First-principles data

1. V2W2C3 (Imm2): PET-OMat-S (machine-learned potential) lowest optical phonon at the zone centre (negative if imaginary) 75.07 cm⁻¹
2. CaLa2VO6 (R-3): hybrid DFT (HSE06) lowest optical phonon at the zone centre (negative if imaginary) -91.64 cm⁻¹
3. Mg2CdO3 (P-3m1): DFT (PBEsol) lowest optical phonon at the zone centre (negative if imaginary) 127.0 cm⁻¹, mean lattice thermal conductivity at 300 K 9.424 W/(m K), lattice thermal conductivity across the c axis at 300 K 10.54 W/(m K), mean lattice thermal conductivity at 300 K with a single isotope of each element 9.697 W/(m K)
4. TiPt2S3Se3 (P3m1): r2SCAN+D3(BJ) lowest optical phonon at the zone centre (negative if imaginary) 25.34 cm⁻¹
5. Sr2EuAl (P4mm): DFT (PBEsol) lowest optical phonon at the zone centre (negative if imaginary) 60.44 cm⁻¹
6. TaCo2Al (Fm-3m): MACE-MPA-0 (machine-learned potential) lowest optical phonon at the zone centre (negative if imaginary) 180.4 cm⁻¹
7. zinc-blende ZnO, uniaxially strained by -0.8% along [110]: optB86b-vdW lowest optical phonon at the zone centre (negative if imaginary) 376.8 cm⁻¹
8. Sc2O3 (scandia) (P63/mmc): DFT (LDA) lowest optical phonon at the zone centre (negative if imaginary) 71.84 cm⁻¹
9. NaLiSn2F6 (R3): hybrid DFT (HSE06) lowest optical phonon at the zone centre (negative if imaginary) 37.92 cm⁻¹
10. ε-Ag3Sn (Pmmn), -2% biaxial strain in the (001) plane: DFT (r2SCAN) lowest optical phonon at the zone centre (negative if imaginary) 53.37 cm⁻¹
11. Ti2AgPtGa2 (P-6m2): SevenNet-l3i5 (machine-learned potential) lowest optical phonon at the zone centre (negative if imaginary) 62.68 cm⁻¹
12. MgSn5 (P-62m), uniaxially strained by +2.25% along [0001]: DFT (PBEsol) lowest optical phonon at the zone centre (negative if imaginary) 16.24 cm⁻¹
13. SrAl2S4 (strontium thioaluminate) (I422), biaxially strained by +1.6% in the (110) plane, cell otherwise fixed: PBEsol+D3(BJ) lowest optical phonon at the zone centre (negative if imaginary) 56.40 cm⁻¹
14. MgTi5 (P-6m2), at 5 GPa: hybrid DFT (HSE06) lowest optical phonon at the zone centre (negative if imaginary) 55.99 cm⁻¹
15. VRuAgAu (Pmmm): PET-OMat-S (machine-learned potential) lowest optical phonon at the zone centre (negative if imaginary) -74.62 cm⁻¹
16. orthorhombic antimony triselenide (Pnma), uniaxially strained by +2% along [001], zero transverse strain: MACE-MPA-0+D3(BJ) (machine-learned potential) lowest optical phonon at the zone centre (negative if imaginary) 17.66 cm⁻¹